Calculated properties

Task: estimate the DFT-PBEsol result for Ge3Si5 in Pmm2 (+3% biaxial strain in the (001) plane) (remark: doubtful).
Answer: energy relative to the unstrained cell 16.60 meV/atom

Q: What does Stillinger-Weber (force field) give for wurtzite GaN in P63mc (+1% biaxial strain in the (0001) plane)?
A: The energy relative to the unstrained cell is 2.926 meV/atom and the mean in-plane stress, positive in tension is 4.043 GPa.

Q: What does SevenNet-0 (machine-learned potential) give for delafossite CuO2Rh in R-3m, No. 166 (+2.25% shear strain between [0001] and [1-100])?
A: The energy relative to the unstrained cell is 0.371 meV/atom and the shear stress is 0.433 GPa.

Q: What does DFT-r2SCAN give for trigonal AlAsGaSb in P3m1, No. 156 (+1% uniaxial strain along [1-100], other dimensions held)?
A: The energy relative to the unstrained cell is 0.965 meV/atom and the uniaxial stress, positive in tension is 1.157 GPa.

Q: What does PET-MAD-S 1.6 (machine-learned potential) give for In2NAs in R3m (-3% biaxial strain in the (11-20) plane)?
A: The energy relative to the unstrained cell is 18.58 meV/atom and the mean in-plane stress, positive in tension is -4.774 GPa.

Q: What does DFT-PBE give for orthorhombic CuPd3 in Cmmm, No. 65 (+1.6% biaxial strain in the (001) plane, other dimensions held) (remark: doubtful)?
A: The energy relative to the unstrained cell is 7.904 meV/atom.

Q: What does DFT-r2SCAN give for a two-dimensional (2D) nanosheet of tungsten disulfide (+2% biaxial strain in its plane)?
A: The energy relative to the unstrained cell is 12.92 meV/atom and the mean in-plane stress, positive in tension is 3.562 N/m.

Q: What does PET-MAD-S 1.6 (machine-learned potential) give for a sheet of BiSbS3 (+3% biaxial strain in its plane)?
A: The energy relative to the unstrained cell is 12.27 meV/atom and the mean in-plane stress, positive in tension is 2.298 N/m.

Task: estimate the DFT-PBE result for rhombohedral InO3Sc in R32, No. 155 (+3% biaxial strain in the (0001) plane).
Answer: energy relative to the unstrained cell 21.62 meV/atom and mean in-plane stress, positive in tension 8.757 GPa

Q: What does PET-OMat-S (machine-learned potential) give for rhombohedral nickel monoaluminide in R-3m, No. 166 (+1.6% biaxial strain in the (0001) plane)?
A: The energy relative to the unstrained cell is 4.588 meV/atom and the mean in-plane stress, positive in tension is 3.547 GPa.

Task: estimate the DFT-PBEsol result for tetragonal MoO12W3 in I4mm, No. 107 (+1.2% biaxial strain in the (001) plane).
Answer: energy relative to the unstrained cell 5.400 meV/atom and mean in-plane stress, positive in tension 5.459 GPa

Task: estimate the PET-OMat-S (machine-learned potential) result for rhombohedral CdHgTe2 in R3m, No. 160 (-1.5% uniaxial strain along [1-100]).
Answer: energy relative to the unstrained cell 0.970 meV/atom and uniaxial stress, positive in tension -0.563 GPa

Q: What does optB88-vdW give for trigonal HfSe4Zr in P-3m1, No. 164 (+3.6% shear strain between [1-100] and [11-20])?
A: The energy relative to the unstrained cell is 4.894 meV/atom and the shear stress is 1.697 GPa.

Q: What does RPBE give for InGaN2 in P-4m2 (+1.8% shear strain between [110] and [001])?
A: The energy relative to the unstrained cell is 1.409 meV/atom and the shear stress is 1.780 GPa.

Task: estimate the DFT (LDA) result for tetragonal InN2Sc in P4/mmm, No. 123 (+1.2% uniaxial strain along [110]).
Answer: energy relative to the unstrained cell 1.516 meV/atom and uniaxial stress, positive in tension 3.294 GPa

Q: What does PET-MAD-S 1.6 (machine-learned potential) give for tetragonal Hf3O8Ti in I-42m, No. 121 (+2.4% uniaxial strain along [110])?
A: The energy relative to the unstrained cell is 0.694 meV/atom and the uniaxial stress, positive in tension is 1.418 GPa.